Calculated properties

With TPSSh, we obtain for rhombohedral LiFeHf₂O₆ (R3) a theoretical band gap of 2.61 eV.

Calculations on a H_O center (4-fold site) in ferroelectric orthorhombic zirconium(IV) oxide (6.25% H) with HSE12s yield a theoretical widest gap near the Fermi level of 4.222 eV, a theoretical gap between filled and empty levels of 0.731 eV, a net spin moment of the cell of 1 μB and a largest spin moment on one atom of 0.190 μB. Experiment gives ZrO2 (phase not stated) a band gap of 5.8 eV (gate oxide).

Calculations on tetragonal Hf₃Zn₂ (P4/mmm) with GGA-PBEsol yield an elastic constant C33 of 140.5 GPa, an elastic constant C44 of 90.03 GPa, a Poisson's ratio (Hill average) of 0.317, a longitudinal speed of sound in a polycrystal of 3.965 km/s, a transverse speed of sound in a polycrystal of 2.051 km/s and an elastic Debye temperature of 259.8 K.

With r²SCAN, we obtain for Au substituting for Pd (next to 2 Mg and 10 Pd) in MgPd5 (R32) (1 in 20) a lattice constant a of 4.817 Å, a lattice constant c of 13.68 Å, a mean distance from the doped site to its 12 nearest neighbours of 2.800 Å and a change in volume per atom of 0.717 %.

With optB86b-vdW, we obtain for Pd substituting for Pt in BaPt2 (Fd-3m) (1 in 16) (remark: doubtful: it includes the strain energy of another functional's geometry) a substitution energy of 0.22 eV.

With r²SCAN, we obtain for a neutral V_Pt center in cubic Zr₆PtIn (Pm-3) (32-atom cell) a mean outward shift of the defect site's first shell of neighbours of 0.092 Å and a largest shift of a host atom of 0.096 Å.

Calculations on rhombohedral YTaN₂ (R-3m) with SOGGA11 yield a density of states within about 0.4 eV of the Fermi level of 0.325 states/eV per atom.

Calculations on Cr4Ru8Be3Sn (Pm-3m) with MACE-MPA-0 (machine-learned potential) yield a volume of 12.7 Å³/atom.

With GGA-PBEsol, we obtain for a Ge_Al center in purple plague (gold dialuminide) (1 in 16) a substitution energy of 0.76 eV.

Calculations on monoclinic CaLaN₄ (C2) with HSE yield a density of states within about 0.4 eV of the Fermi level of 0.365 states/eV per atom.

With GGA-PBEsol, we obtain for orthorhombic Zr₃O₄ (Fmmm) a density of states within about 0.4 eV of the Fermi level of 0.235 states/eV per atom.

Calculations on rhombohedral Ga₃Al₂P₃Sb₂ (R3m) with HSE yield a theoretical band gap of 0.40 eV.

With LMBJ, we obtain for tetragonal NaAgInGaTe₄ (I-4) a mean electron mass of 0.17 m_e.

With GGA-PBEsol, we obtain for a Sb_Pt center (site 1 of 2) in D0c Pt₃Al (1 in 24) a density of states within about 0.4 eV of the Fermi level of 0.401 states/eV per atom.

With GGA-PBEsol, we obtain for the (010) surface of CaNi2In2 (C2/m) (11.9 Å film) a density of states within about 0.2 eV of the Fermi level of 0.712 states/eV per atom.

Calculations on the (1 1 0) facet of tetragonal Ti₅Pt₄Pd (P4/mmm) (7.9 Å film) with GGA-PBEsol yield a surface energy of 2.32 J/m2.

Calculations on a 2D sheet of rhombohedral NbBSe (R-3m) (2 layers) with MS-PBEl yield a theoretical band gap of 0.00 eV.

Calculations on S substituting for N (site 1 of 3) in Ti4CrC2N3 (R3m) (1 in 12) with HSE yield a largest spin moment on one atom of 2.580 μB.

With r²SCAN+D3(BJ), we obtain for a neutral Vac_S center (site 2 of 8) in trigonal VW₂TaS₈ (P3m1) (36-atom cell) a density of states within about 0.4 eV of the Fermi level of 0.262 states/eV per atom and a largest spin moment on one atom of 0.337 μB.

With vdW-DF3-opt1, we obtain for the (1 1 0) facet of cubic CaLaZnIn (F-43m) (8.0 Å film) (remark: doubtful) a density of states within about 0.2 eV of the Fermi level of 0.653 states/eV per atom.

With BEEF-vdW, we obtain for the (1 1 0) facet of orthorhombic La₂AgCu (Pmc2₁) (3.7 Å film) a theoretical band gap of 0.00 eV.

Calculations on trigonal AuCu₂InSn₄ (P-3m1) with MS-B86bl yield a density of states within about 0.4 eV of the Fermi level of 0.409 states/eV per atom.

Calculations on orthorhombic MoSSe (Pnnm) with TASK yield an onset of strong absorption (10 per μm) of 1.954 eV, a reflectance at 589 nm of 37.50 %, a refractive index at 589 nm of 4.022, an extinction coefficient at 589 nm of 0.720, a refractive index at 193 nm of 1.777 and an extinction coefficient at 193 nm of 2.538.

Calculations on the (11-20) facet of trigonal SrLaZn₂Si₂ (P-3m1) (8.4 Å film) with WC yield a density of states within about 0.2 eV of the Fermi level of 0.503 states/eV per atom.